When La3Ru2Cu intermetallic (No. 62) is calculated with r²SCAN, the theoretical density is 8.18 g/cm³, the ΔE vs. competing phases is 59 meV atom⁻¹, the cohesive energy is 4.91 eV atom⁻¹ and the Fermi-level density of states is 0.46 per eV per atom.
When V7TiMnAg7O8F32 (No. 1) is calculated with r²SCAN, the theoretical density is 4.46 g/cm³, the ΔE vs. competing phases is 22 meV atom⁻¹ and the cohesive energy is 4.54 eV atom⁻¹.